Computed values

- HAs2PO6 (P2_1/c): r2SCAN+rVV10 shifted to the HSE06 gap n_∞ 1.78, high-frequency relative permittivity 3.16, 589 nm refractive index 1.81, birefringence Δn at long wavelengths 0.036, optical anisotropy Δn (589 nm) 0.040, reciprocal dispersive power 38
- Al2Au2AgCa (P-3m1): r2SCAN enthalpy of formation -0.54 eV atom⁻¹
- C12H16MoO6S4 (P-1): r2SCAN+rVV10 n(O 2p) per atom summed over filled states 4.6, oxygen 2p band centre (filled states only, valence band top at zero) -4.50 eV, n(S 3p) per atom summed over filled states 2.9, sulfur 3p band centre (filled states only, valence band top at zero) -3.51 eV
- C2H18N18 (P-1): r2SCAN+rVV10 shifted to the HSE06 gap n_∞ 1.75, high-frequency relative permittivity 3.05, 589 nm refractive index 1.81, birefringence Δn at long wavelengths 0.446, optical anisotropy Δn (589 nm) 0.568, direct-transition absorption onset at α = 1 × 10⁴ cm⁻¹ 3.42 eV
- TiCu3F8 (C222): HSE06 theoretical energy gap 0.00 eV
- InGa2Sn2 (P4/mbm): r2SCAN ħω_p 8.09 eV, Fermi-surface rms average of v_F 10.9 ×10⁵ m/s, ρ·λ 8.78 ×10⁻¹⁶ Ω m², ω_p,min 7.03 eV, largest principal plasma frequency 9.87 eV, ρλ product along the best axis 6.37 ×10⁻¹⁶ Ω m²
- Mo2EuKO8 (P-1): r2SCAN elastic tensor component C44 27.1 GPa, elastic tensor component C55 28.3 GPa, elastic tensor component C66 30.9 GPa, elastic tensor component C14 -6.1 GPa, elastic tensor component C15 -3.7 GPa, elastic tensor component C16 2.9 GPa
- C30H40FeN2S6 (P-1): r2SCAN+rVV10 shifted to the HSE06 gap n_∞ 1.89, high-frequency relative permittivity 3.56, 589 nm refractive index 2.00, birefringence Δn at long wavelengths 0.307, optical anisotropy Δn (589 nm) 0.541, direct-transition absorption onset at α = 1 × 10⁴ cm⁻¹ 1.67 eV
- HfPu2Sr3As6 (C2/m): r2SCAN+rVV10 density of states effective mass for electrons 12 m₀, conduction-band effective DOS at room temperature 1.1e+21 per cm³, splitting between the lowest CB and the next like-spin CB 0.00 eV, hole effective mass 1.5 m₀, m_dh* 1.5 m₀, effective density of states for holes at room temperature 4.8e+19 per cm³
- C14H18Cl2HgN2 (P-4b2): r2SCAN+rVV10 shifted to the HSE06 gap direct-transition absorption onset at α = 1 × 10⁴ cm⁻¹ 4.53 eV, theoretical absorption onset relative to the band gap 0.43 eV, direct-transition absorption onset at α = 10 × 10⁴ cm⁻¹ 5.33 eV, absorption coefficient at 589 nm from direct transitions 0.00 per μm, η_max of an ideal 0.5 μm thick solar cell (direct transitions only) 0.0 %
- C24H20AlCl4P (I-4): r2SCAN+rVV10 average partial charge on aluminum by Bader partitioning 2.46 e, average partial charge on carbon by Bader partitioning -0.14 e, average partial charge on phosphorus by Bader partitioning 2.82 e, average partial charge on hydrogen by Bader partitioning 0.08 e, average partial charge on chlorine by Bader partitioning -0.83 e
- AgBa2O3 (Immm): HSE06 theoretical min. direct gap 1.31 eV